Computed values

At the ωB97M-V/SMD//B3LYP-D4 level, the wet-etch step in which aqueous OH⁻ breaks the Ti-O bond of the TiO2 cluster model TiF3-OTi(OH)3 (hydrolytic pathway, 1 M etchant, 3 added explicit waters) (remark: this method missed its lab check; no saddle was found, so a constrained structure stands in for it; includes the metal's uptake of water; the metal may hold too few waters; forms with a further bridge, which can be much lower, were left out) shows a ΔE_elec(TS, Ti–O cleavage) vs. separated reactants of -154.4 kJ/mol.
At the ωB97M-V/SMD//B3LYP-D4 level, GeH(SiH3)2-GeH3 as a SiGe cluster model, Ge-Ge bond oxidized by CH3CO3H(aq) (3 additional explicit water molecules, 1 M etchant, single-step oxidation) (remark: this method missed its lab check; probably too high, as this functional overestimates saddles with a long O-O bond) shows an electronic energy of the transition state relative to the separated reactants (2 Ge-O bonds form, Ge-Ge breaks, O-O breaks and H transfer) of 106.8 kJ/mol.